Computed values

* first intermediate in the aqueous cleavage of the Ge-Ge bond of Ge(OH)-Ge at a corner of a ten-atom cage cut from germanium and capped with H, as on a (111) face (a cluster model of germanium) by water, 3 further explicit waters, in pure water, associative path; at this point: adduct: B3LYP-D4/C-PCM germanium–germanium separation along the bond to the leaving group 2.458 Å